Calculated properties

## acetylacetone (enol) adsorbed on α-cristobalite SiO2(101) with 4.9 Si-H per nm², coverage 0.61 per nm², reacted: C5H9O2 (with H from the surface, on Si)
ωB97M-V//r2SCAN+rVV10 results
remark: not checked against measurements; other products may be lower
E_ads for reactive adsorption from the gas phase (negative if exothermic): -1.72 eV

## hexafluorobutadiene adsorbed on Si(100)-(2×1), with one F on each dimer atom, coverage 0.85 per nm², reacted: split into C4F5 (on Si) and F (on Si), 1 C-F bond opened
ωB97M-V//r2SCAN+rVV10 results
remark: not checked against measurements; other products may be lower
E_ads for reactive adsorption from the gas phase (negative if exothermic): -3.08 eV

## O3 adsorbate on Ge(110) with a complete Ge–H termination layer, coverage 0.74 per nm², reacted: split into O2 (on Ge) and O (on Ge), 1 O-O bond opened
RPBE-D3//r2SCAN+rVV10 results
remark: not checked against measurements; other products may be lower
E_ads for reactive adsorption from the gas phase (negative if exothermic): -3.74 eV

## acetylacetone (enol) adsorbed on GaN(0001), with H on three in four of the top Ga atoms, coverage 0.95 per nm², reacted: C5H9O2 (with H from the surface, on Ga)
HSE06-D3//r2SCAN+rVV10 results
remark: not checked against measurements; the slab has an unscreened polarization field; other products may be lower
E_ads for reactive adsorption from the gas phase (negative if exothermic): -2.17 eV

## EtOH adsorbed on bare amorphous HfO2, coverage 0.84 per nm², reacted: split into C2H5O (on Hf) and H (on O), 1 O-H bond opened
HSE06-D3//r2SCAN+rVV10 results
remark: not checked against measurements; one small patch, and a learned potential made the glass; other products may be lower
E_ads for reactive adsorption from the gas phase (negative if exothermic): -2.11 eV

## Ta(NMe2)5 adsorbed on fluorinated rutile TiO2(110), with 5.2 terminal F and 5.2 bridging F per nm², coverage 0.87 per nm², reacted: TaC10H30N5F (with F from the surface, unbound), 1 N-N bond formed
RPBE-D3//r2SCAN+rVV10 results
remark: not checked against measurements; electrons probably enter the slab's conduction band, so it's sensitive to the cell and method; depends on the slab's thickness; the surface is metastable, as it has a lower form; other products may be lower
E_ads for reactive adsorption from the gas phase (negative if exothermic): -1.77 eV

## HBr on clean amorphous Al2O3, coverage 0.90 per nm², reacted: split into Br (on Al) and H (on O), 1 Br-H bond opened
RPBE-D3//r2SCAN+rVV10 results
remark: not checked against measurements; one small patch, and a learned potential made the glass; other products may be lower
E_ads for reactive adsorption from the gas phase (negative if exothermic): -2.17 eV

## SiMe3(NHSiMe3) adsorbed on bare bixbyite In2O3(111), coverage 0.56 per nm², reacted: split into Si2C5H16N (on O) and CH3 (on O), 1 Si-C bond opened
r2SCAN+rVV10 results
remark: not checked against measurements; electrons probably enter the slab's conduction band, so it's sensitive to the cell and method; other products may be lower
E_ads for reactive adsorption from the gas phase (negative if exothermic): -2.12 eV

## SiH2I2 on unpassivated AlN(10-10), coverage 1.08 per nm², reacted: split into SiH2I (on Al and N) and I (on Al), 1 I-Si bond opened
HSE06-D3//r2SCAN+rVV10 results
remark: not checked against measurements; other products may be lower
E_ads for reactive adsorption from the gas phase (negative if exothermic): -4.44 eV

## MoCl5 adsorbed on hydroxylated bixbyite Y2O3(111), with 3.1 bridging OH per nm², coverage 0.52 per nm², reacted: split into MoOCl4 (with O from the surface, on Y) and Cl (on Y), 1 Mo-Cl bond opened
RPBE-D3//r2SCAN+rVV10 results
remark: not checked against measurements; other products may be lower
E_ads for reactive adsorption from the gas phase (negative if exothermic): -4.20 eV

## trimethylsilane (3MS) adsorbed on clean palladium(111), coverage 0.95 per nm², reacted: split into SiC3H9 (on Pd) and H (on Pd), 1 Si-H bond opened
vdW-DF2 results
remark: the same calculation in r2SCAN+rVV10 missed its lab check; other products may be lower
E_ads for reactive adsorption from the gas phase (negative if exothermic): -1.14 eV

## atomic N adsorbed on hydroxylated MgO(111), with 13.1 bridging OH per nm², coverage 1.09 per nm², reacted: NH (with H from the surface, on O)
rev-vdW-DF2//r2SCAN+rVV10 results
remark: not checked against measurements; other products may be lower
E_ads for reactive adsorption from the gas phase (negative if exothermic): -2.45 eV